First-principles data

At the r2SCAN+U level, Cs2NaPuF6 in Fm-3m shows a ΔE_f of -3.45 eV per atom.
At the r2SCAN+rVV10 level, Na2MgSnBr6 in R3 shows a ΔE_f of -1.44 eV per atom.
At the r²SCAN level, V2Ni3Ir4 in C2/m shows a ΔE_f of -0.33 eV per atom.
At the r²SCAN level, Pt6SnGe in P4/mmm shows a ΔE_f of -0.30 eV per atom.